Calculated properties

Q: What does r²SCAN give for Ti₂Ru₃AgAl₂ (I-4m2, no. 119)?
A: The enthalpy of formation is -0.64 eV/atom.

Task: estimate the r2SCAN+D3(BJ)-ATM result for MgLa2SiO6 (I4/m) (remark: doubtful: it includes the strain energy of another functional's geometry).
Answer: enthalpy of formation -3.49 eV/atom

Q: What does r2SCAN+SOC give for MgScZr₂N (P4/mmm, no. 123)?
A: The enthalpy of formation is -0.86 eV/atom.

Q: What does MS2 give for SrMg₂P₂ (P-3m1, no. 164)?
A: The enthalpy of formation is -1.09 eV/atom.

Task: estimate the RPA@r2SCAN result for Zn₂SnSiO₆ (R3, no. 146).
Answer: enthalpy of formation -2.10 eV/atom

Q: What does DFT-LDA give for NbIrCo₂ (P4/mmm, no. 123)?
A: The enthalpy of formation is -0.36 eV/atom.

Task: estimate the PET-OMat-S (machine-learned potential) result for half-Heusler MgPdSb (F-43m, no. 216).
Answer: enthalpy of formation -0.61 eV/atom

Q: What does GGA-PBEsol give for CuHg2GaTe2S2 (C2)?
A: The enthalpy of formation is -0.27 eV/atom.

Q: What does GGA-PBEsol give for Ta₄CN₃ (Pm, no. 6)?
A: The enthalpy of formation is -0.88 eV/atom.

Q: What does PET-OMat-S+D3(BJ) (machine-learned potential) give for LiCd2AlS4 (I-42m)?
A: The enthalpy of formation is -1.03 eV/atom.

Q: What does MACE-MPA-0 (machine-learned potential) give for Ba₃As₂ (P-3m1, no. 164) (remark: doubtful: it relaxed to a cell whose proportions differ from the given one's by over 8%)?
A: The enthalpy of formation is -1.06 eV/atom.

Task: estimate the HSE result for K2CdSiS4 (I-42m).
Answer: enthalpy of formation -1.08 eV/atom

Task: estimate the r²SCAN result for YAuAg (Cmcm, no. 63).
Answer: enthalpy of formation -0.67 eV/atom

Q: What does GGA-PBEsol give for Au₂ZnSiTe₄ (I-42m, no. 121)?
A: The enthalpy of formation is -0.06 eV/atom.

Q: What does PET-MAD-S 1.6 (machine-learned potential) give for LiPbSeI (R3m, no. 160)?
A: The enthalpy of formation is -1.06 eV/atom.

Q: What does HSE06+D3(BJ) give for Hf₂ZrS₄Te₂ (P3m1, no. 156)?
A: The enthalpy of formation is -1.57 eV/atom.

Q: What does GGA-PBEsol give for ZnPt₂In (Cmcm, no. 63)?
A: The enthalpy of formation is -0.46 eV/atom.

Task: estimate the N12 result for Zr₂RuAl₃ (R-3m, no. 166).
Answer: enthalpy of formation -0.61 eV/atom

Task: estimate the r2SCAN+rVV10 result for Ru₄SnN₂O (P-6m2, no. 187) (remark: doubtful: it includes the strain energy of another functional's geometry).
Answer: enthalpy of formation 0.20 eV/atom

Task: estimate the WC result for NbW₃VC₅ (P3m1, no. 156) (remark: doubtful: it includes the strain energy of another functional's geometry).
Answer: enthalpy of formation -0.22 eV/atom

Q: What does SCAN give for SnPbSi₂O₈ (Cmmm, no. 65)?
A: The enthalpy of formation is -2.02 eV/atom.

Task: estimate the r²SCAN result for Gd₃C (Immm, no. 71).
Answer: enthalpy of formation -0.22 eV/atom

Q: What does r²SCAN give for Ba₃La₄O₉ (R32, no. 155)?
A: The enthalpy of formation is -3.29 eV/atom.

Q: What does DFT-LDA give for SrMg₂La (P4/mmm, no. 123)?
A: The enthalpy of formation is -0.06 eV/atom.